Calculated properties

Calculations on CsRb3H4Po4 (Imm2) with r2SCAN+SOC (remark: doubtful: it includes the strain energy of another functional's geometry) yield an excess enthalpy over a mechanical mixture of Amm2 RbHPo and Amm2 CsHPo of 2.481 meV per atom.
With PET-MAD-S 1.6 (machine-learned potential), we obtain for CsRbH2Po2 (Amm2) an excess enthalpy over a mechanical mixture of Amm2 RbHPo and Amm2 CsHPo of 5.762 meV per atom.